Computed values

According to transition-state theory on r2SCAN+rVV10, the reaction Ru(EtCp)2 → C14H17Ru* + H* (by C-H scission, on the surface's metal atoms; Ru(EtCp)2 = bis(ethylcyclopentadienyl)ruthenium) at a full inhibitor layer of benzaldehyde (bound by benzaldehyde → benzaldehyde*; 2.2 per nm²) on TiN(100) (clean surface) (cell footprint 1.78 nm², gas pressure set to 10 Pa) (remark: not checked against measurements; from a constrained structure, not a true saddle; other bonds change too; with estimated vibrations) has a log10 of the reverse rate constant in s⁻¹ (250 °C) of 10.8.